| crystal | space group | system | functional | remark | result | experiment |
|---|---|---|---|---|---|---|
| CoGeNiSi | P4mm, no. 99 | - | RPBE | - | mean Fermi velocity 3.411 10⁵ m/s | - |
| MgNa2Se4Sn | C2/m, no. 12 | - | GGA-PBEsol | - | volume 23.4 Å³/atom | - |
| C | Fd-3m, no. 227 | -0.5% biaxial strain parallel to (111) | PET-OMat-S (machine-learned potential) | - | energy relative to the unstrained cell 1.101 meV/atom; mean in-plane stress, positive in tension -6.197 GPa | - |
| HgZn7SeTe7 | Pm | +1% uniaxial strain along [001] | r²SCAN | - | mean electron mass 0.12 m_e | - |
| PtSn2 | P31m, no. 157 | - | GGA-PBE | - | energy of formation -0.33 eV/atom | - |
| B2 AlTi | Pm-3m, no. 221 | - | r²SCAN | - | density 3.895 g/cm³; mean distance to the nearest neighbour 2.747 Å; lattice constant a 3.172 Å; shortest distance from Al to another atom 2.747 Å | AlTi (P4/mmm): density 3.8 g/cm³ (stoichiometric binary) |
| Na6PSbTe8 | Amm2, no. 38 | - | r²SCAN | doubtful: the gap is so narrow that the bands may be crossed or inverted | calculated smallest direct gap 0.052 eV | - |
| O4Sn3Zn | R3m, no. 160 | at a pressure of 2 GPa | LDA | - | mean electron mass 0.66 m_e | - |
| In2GaAlO6 | P-6m2 | +0.8% uniaxial strain along [0001] | GGA-PBEsol | - | mean electron mass 0.23 m_e | - |
| CuGaSeTe | - | sheet | rSCAN | - | calculated band gap 0.00 eV | - |
| HgSeTe2Zn2 | P3m1, no. 156 | - | GGA-PBEsol | - | lattice constant a 4.292 Å; lattice constant c 10.59 Å; density 6.543 g/cm³; mean distance to the nearest neighbour 2.578 Å; shortest distance from Te to its first shell of neighbours 2.623 Å; longest distance from Te to its first shell of neighbours 2.763 Å | - |
| α-cristobalite O2Si | P4_12_12, no. 92 | - | rigid-ion Morse (force field) | - | bulk modulus 17 GPa | bulk modulus 11.5 GPa (α-cristobalite (cristobalite I)) |